DFT results

At the rev-vdW-DF2//r²SCAN+rVV10 level, the removal of one surface atom as MgCl2(g) on hydroxyl-terminated MgO(111) slab with 13.1 bridging OH per nm², modified by substituting Cl for 6.6 OH per nm² (surface unit cell of 0.92 nm²) (remark: not checked against measurements; an upper bound) shows an energy of removal at the most favourable site found, using surface ligands where any are needed of 2.98 eV. According to HSE06//r²SCAN+rVV10, the removal of one surface atom as AlF3(g) on HF-adsorbed a-Al₂O₃ (5.4 HF/nm², initially bare surface) (surface unit cell of 1.11 nm²) (remark: not checked against measurements; a rebuilt layer, which a real surface needn't reach; an upper bound; one patch of a glass that a learned potential made; the slab may be too thin) has an energy of removal at the most favourable site found, using surface ligands where any are needed of 4.85 eV. At the rev-vdW-DF2//r²SCAN+rVV10 level, the removal of one surface atom as AlBr(g) on initially bare Al(111), after adsorbing 10.9 Br per nm² (0.83 nm² cell) (remark: not checked against measurements; a rebuilt layer, which a real surface needn't reach; an upper bound) shows an energy of removal at the most favourable site found, using surface ligands where any are needed of 1.73 eV. At the HSE06//r²SCAN+rVV10 level, the removal of one surface atom as SO2(g) on O-decorated MoS₂ single layer, 2.9 O adatoms per nm² (surface unit cell of 1.40 nm²) (remark: not checked against measurements; an upper bound; this coverage is unstable against its neighbours, or a lower structure was missed) shows an energy of removal at the most favourable site found, using surface ligands where any are needed of 0.80 eV. According to RPBE//r²SCAN+rVV10, the removal of one surface atom as TiF4(g) on hydroxylated anatase TiO2(001), with 4.7 terminal OH per nm², after replacing 4.7 OH per nm² by F (1.28 nm² cell) (remark: not checked against measurements; an upper bound) has an energy of removal at the most favourable site found, using surface ligands where any are needed of 4.02 eV. At the r²SCAN+rVV10 level, the removal of one surface atom as AgCl(g) on Cl/Ag(100) with 12.0 Cl atoms nm⁻² adsorbed on the originally clean surface (surface unit cell of 1.33 nm²) (remark: not checked against measurements; a rebuilt layer, which a real surface needn't reach; an upper bound) shows an energy of removal at the most favourable site found, using surface ligands where any are needed of 2.78 eV. According to rev-vdW-DF2//r²SCAN+rVV10, the removal of one surface atom as GeBr2(g) on Br/Ge(100), coverage 12.5 Br nm⁻², adsorbed on the clean p(2×2) buckled-dimer reconstruction (surface unit cell of 1.28 nm²) (remark: not checked against measurements; a rebuilt layer, which a real surface needn't reach; an upper bound) has an energy of removal at the most favourable site found, using surface ligands where any are needed of 1.46 eV. At the RPBE//r²SCAN+rVV10 level, the removal of one surface atom as Cu(g) on S/Cu(111) with 13.7 S atoms nm⁻² adsorbed on the originally clean surface (surface unit cell of 0.66 nm²) (remark: not checked against measurements; a rebuilt layer, which a real surface needn't reach; an upper bound) shows an energy of removal at the most favourable site found, using surface ligands where any are needed of 3.01 eV.